Calculated properties

InF3(01-12), reaction In(tfac)2* + F* → In vacancy + InF(tfac)2(g) (tfac = trifluoroacetylacetonate) at a top In atom (originally bonded to 6 F), 1.17 nm² cell; HSE06-D3(BJ)//r2SCAN+rVV10 (remark: not checked against measurements; a state may be metastable); E_des(etch product) 3.81 eV
ZrF4(100) in the β phase, reaction Zr(tfac)4* → Zr vacancy + Zr(tfac)4(g) (tfac = trifluoroacetylacetonate) at a top Zr atom (originally bonded to 6 F), 1.54 nm² cell; rev-vdW-DF2//r2SCAN+rVV10 (remark: not checked against measurements; a state may be metastable; crowded by its periodic images); E_des(etch product) 2.00 eV
fluorine-terminated m-HfO2(-111) with a F surface density of 18.3 nm⁻², reaction Hf(HCOO)4* → Hf vacancy + Hf(HCOO)4(g) at a top Hf atom (originally bonded to 6 F; already out on the surface, 6.3 Å from its lattice site), in a rebuilt form of the surface, 1.31 nm² cell; ωB97M-V//r2SCAN+rVV10 (remark: not checked against measurements; the last uptake includes an O atom's return to its site; the surface has many rebuilt forms, and lower ones may exist; the surface is metastable, as it has a lower form); E_des(etch product) 4.42 eV